{"compound": "Al2S4Sr", "space_group": "Fddd, No. 70", "method": "r2SCAN+U ΔSCF", "Stokes shift of Ce³⁺ [eV]": 0.09}